Simulation summary

Q: What does rev-vdW-DF2 give for NH3 on Mo(321) with 3.0 preadsorbed (CH3)3CN per nm² (1.67 nm² cell) (remark: this method missed its lab check on clean surfaces; the layer rearranges into a lower form than its reference; the search may have missed a lower arrangement of the layer)?
A: The adsorption energy (negative values indicate binding) is -1.00 eV.

Task: estimate the rev-vdW-DF2 result for SiHCl3 on Ni/Si-terminated NiSi(111) in the presence of preadsorbed CO (8.6 × 10¹⁴ cm⁻²) (1.16 nm² cell) (remark: this method missed its lab check on clean surfaces; the surface itself rearranges).
Answer: adsorption energy (negative values indicate binding) -0.38 eV and change in adsorption energy relative to the clean surface (positive = weaker binding) 0.03 eV